Calculated properties

At the transition-state theory on optB88-vdW//r2SCAN+rVV10 level, the reaction O-H* + Ta(NtBu)(NMe2)3 → O-Ta(NHtBu)(NMe2)3* (Ta(NtBu)(NMe2)3 = (tert-butylimido)tris(dimethylamido)tantalum) at a full inhibitor layer of (dimethylamino)trimethylsilane (bound by SiMe3(NMe2) + H* → SiC3H9* + C2H7N; 0.7 per nm²) on SiOCH model surface of methylated a-SiO2 (2.8 Si-CH3/nm², 1.4 OH/nm²) (1.45 nm² cell, gas at 10 Pa) (remark: not checked against measurements; one patch of a glass that a learned potential made; the slab may have a lower form; with estimated vibrations) shows a log10 of the rate constant of the reaction from the adsorbed state in s⁻¹ (250 °C) of 3.9.